formula & symmetry & case & method & remark & result & experiment \\
\hline
orthorhombic HfSn$_{2}$SiO$_{8}$ & Cmmm & Cl-for-O substitution (next to 1 Si), 1 in 16 & GGA-PBEsol & - & calculated largest E$_{g}$ near the Fermi energy 1.303 eV; calculated highest occupied to lowest unoccupied eigenvalue gap 0.000 eV & - \\
rhombohedral TiOF & R$\bar{3}$m & - & GGA-PBEsol & - & N(E) within ~0.2 eV of E$_{F}$ 0.723 states/eV per atom; spin polarisation of the electronic states near the Fermi level 95.16 %; highest spin magnetic moment among all atomic sites 0.904 Bohr magnetons & - \\
hexagonal hafnium zirconium nitride (HfZrN$_{2}$) & P$\bar{6}$m2 & - & vdW-DF-C09 & - & N(E) within ~0.2 eV of E$_{F}$ 0.255 states/eV per atom & - \\
orthorhombic gallium aluminum antimonide (Ga$_{3}$Al$_{2}$Sb$_{5}$) & Imm2 & - & r²SCAN & doubtful: it includes the strain energy of another functional's geometry & E$_{form}$ -0.23 eV/atom & - \\
NbMoN2 & Pmm2 & - & GGA-PBEsol & - & N(E) within ~0.4 eV of E$_{F}$ 0.389 states/eV per atom & - \\
cubic zirconium titanium carbide (Zr$_{3}$TiC$_{4}$) & Pm$\bar{3}$m & B-for-C substitution (next to 6 Zr), 1 in 16 & GGA-PBEsol & - & substitution energy E$_{sub}$ 1.31 eV & - \\
trigonal NbMo$_{2}$ intermetallic & P$\bar{3}$m1 & (10$\bar{1}$0) surface plane, 10.5 Å film & AM05 & doubtful: the cells may differ in a second way, such as a distortion that only some of them made, so their differences needn't come from the stated change & vacuum work function 3.72 eV & - \\
Al2 Ga1 In1 O6 & Cm, no. 8 & - & GGA-PBEsol & - & a 12.44 angstrom; cell parameter along the b axis 3.083 angstrom; c-axis lattice parameter 5.836 angstrom; density ρ 5.086 g/cm3; average distance from each atom to its closest neighbor 1.828 angstrom; average bond length from Ga to its 6 closest atoms 2.031 angstrom & - \\
rhombohedral GaAlPSb & R3m & - & PET-OMat-S (machine-learned potential) & - & C$_{44}$ 28.79 GPa & - \\
trigonal gallium aluminum arsenide (GaAlAs$_{2}$) & P3m1 & neutral As-site vacancy (site 5 of 6), 36-atom cell & optB86b-vdW & doubtful & calculated largest E$_{g}$ near the Fermi energy 0.364 eV & - \\
siderite (FeCO$_{3}$) & R$\bar{3}$c & - & GGA-PBEsol & - & N(E) within ~0.4 eV of E$_{F}$ 0.655 states/eV per atom; spin polarisation of the electronic states near the Fermi level -99.98 %; highest spin magnetic moment among all atomic sites 3.587 Bohr magnetons & ordered moment = 5 μB (calcite type, for Fe, neutron diffraction) \\
Al5P4As & I-4 & - & PET-OMAD-S+D3(BJ) (machine-learned potential) & - & E$_{form}$ -0.48 eV/atom & - \\
orthorhombic V$_{2}$O$_{5}$(010) slab & Pmmn & 5.8 Å film & GGA-PBEsol & - & calculated E$_{gap}$ 1.60 eV & bulk V2O5 (Pmmn): band gap = 2.2 eV (indirect) \\
orthorhombic platinum palladium nickel silicide (PtPd$_{2}$Ni$_{3}$Si$_{3}$) & Amm2 & (010) surface plane, 5.2 Å film & GGA-PBEsol & - & average distance from each atom to its closest neighbor 2.314 angstrom; geometric slab thickness excluding atomic radii 3.883 angstrom; smallest interatomic separation 2.270 angstrom & - \\
tetragonal zirconium oxide (ZrO$_{2}$) & P4$_{2}$/nmc & (100) surface plane, 3.6 Å film & GGA-PBE & - & ionization energy 6.23 eV & - \\
tetragonal AuInSn$_{2}$ intermetallic & P4mm & Ag-for-Au substitution, 25% Ag & GGA-PBEsol & doubtful & N(E) within ~0.4 eV of E$_{F}$ 0.413 states/eV per atom & - \\